Simulation summary

freestanding HfO2 membrane with (010) faces and 6 cation layers, derived from the antipolar orthorhombic Pbca polymorph, indexed on a 10.0 × 5.2 × 5.0 Å cell, with 2 H2O taken up on each face per 50 Å² cell | r2SCAN on r2SCAN+rVV10 geometries (remark: not checked against measurements; sensitive to the arrangement of H) | magnitude of the difference between its faces' vacuum levels: 0.01 eV
free-standing ZrO2(111) (cubic P-43m parent phase, thickness of 5 cation layers), with 1 HF taken up on each face per 45 Å² cell | PBEsol on r2SCAN+rVV10 geometries (remark: not checked against measurements; the film left that phase as it relaxed, and what it became depends on the search; sensitive to the arrangement of H) | magnitude of the difference between its faces' vacuum levels: 0.01 eV
free-standing (010) slab of polar orthorhombic (Pca21) Hf0.5Zr0.5O2 with 6 cation layers, polar axis c, Hf and Zr in alternate planes, with 2 × (O replaced by NH) on each face per 27 Å² cell | r2SCAN+rVV10 (remark: not checked against measurements; sensitive to the arrangement of H) | magnitude of the difference between its faces' vacuum levels: 0.00 eV | change in ionisation energy from the bare film (from the bulk band edge, mean of both faces): -1.51 eV